DFT results

Within HSE06 on r2SCAN+rVV10 geometries, tetragonal (P42/nmc) HfO2 with uncompensated vacancies on 1.56% of the O sites (clamped to the polar phase's (111) plane at +2% biaxial strain, in its own lowest orientation, Hf32O63 cell) (remark: the same calculation in r2SCAN+rVV10 missed its lab check; the tetragonal cell is distorted, and is tetragonal only on average) is found to have a ΔE relative to the polar Pca2_1 film of 48.6 meV per formula unit.
A substitutional Cu impurity at the Ti site in anatase (titanium(IV) oxide) (charge -1, spin 1, about D2d symmetry, nucleus: Ti with 6 O at 1.90 to 2.01 Å, 3.01 Å from the atom with the most spin, mean of 4 alike) was studied in r2SCAN on HSE06 geometries (remark: hardly checked against measurements for such a metal; in a test radical the isotropic part was over 25% off the all-electron value), where its isotropic HFCC of titanium-47 equals 1.07 MHz and its A_dip(⁴⁷Ti) (A∥ = A_iso + 2A_dip) equals 0.19 MHz.